Calculated properties

An O atom (bonded to 2 In, 1 Ga and 1 Zn at 1.88 to 2.51 Å) in InGaZnO$_{4}$ (amorphous, quench rate = 3 K/ps) (defect-free, quenched sample 5) was studied in r2SCAN with semicore states (remark: such values missed their lab check; a learned potential made the glass), where its quadrupole coupling C_Q of ¹⁷O equals -2.17 MHz.